DFT results

| crystal | system | theory | remark | energy of the transition state relative to the gas-phase reactant [eV] |
|---|---|---|---|---|
| SiHCl3* → SiCl3* + H* on Mo-precovered, Si-terminated tetragonal MoSi2(112) (19.4 Mo/nm²) | 1.24 nm² cell | RPBE//rev-vdW-DF2 | the path may rise further; only an estimate, as no saddle converged; further bonds break past the saddle | 0.31 |